DFT results

Gd3ScTa12O36 (Cm); r2SCAN meta-GGA (remark: the magnetic order is undecided); net magnetic moment 0.1 μB/atom
MnIn8(PF6)7F6 (P1); r2SCAN meta-GGA (remark: the magnetic order is undecided); net magnetic moment 0.0 μB/atom
PbSBr (C2/m); r2SCAN+rVV10; net magnetic moment 0.0 μB/atom
Ni31Ir (I4/mmm); r2SCAN meta-GGA; net magnetic moment 0.7 μB/atom
Hg4CdTe4Se (I-4); r2SCAN+rVV10; net magnetic moment 0.0 μB/atom
BaPd3Ga2 (P6/mmm); r2SCAN meta-GGA; net magnetic moment 0.0 μB/atom
RbFeTi3O8 (Cm); r2SCAN+U; net magnetic moment 0.0 μB/atom
K2AuP (Cmcm); r2SCAN+rVV10; net magnetic moment 0.0 μB/atom
NdCuAl (P-62m); r2SCAN meta-GGA (remark: 4f moments left out); net magnetic moment 0.0 μB/atom; vs experiment: saturation moment per atom = 0.6 μB (Fe2P type, printed per rare-earth atom)
Ca5Al2Si2N8 (Pbcn); r2SCAN meta-GGA; net magnetic moment 0.0 μB/atom
SrInAlTe4 (P4/nbm); r2SCAN meta-GGA; net magnetic moment 0.0 μB/atom
AgBiO2 (P21/m); r2SCAN meta-GGA; net magnetic moment 0.0 μB/atom